First-principles data

| Crystal | Space group | Method | ωp [eV] | r.m.s. Fermi speed [×10⁵ m/s] | ρ0 × λ [×10⁻¹⁶ Ω m²] | Minimum plasma frequency [eV] | Highest plasma frequency ωp in any direction [eV] | ρλ product along the best axis [×10⁻¹⁶ Ω m²] |
|---|---|---|---|---|---|---|---|---|
| Fe2AsP | Pmc2_1 | r2SCAN | 1.05 | 2.38 | 118 | 0.92 | 1.12 | 94.3 |
| YSeS | P2_1/c | r2SCAN | 1.37 | 4.66 | 133 | 0.61 | 1.85 | 78.4 |